Calculated properties

Calculations on Mg1 O4 Zn3 in P-43m with r²SCAN yield a magnetic moment of 0.00 μB per atom.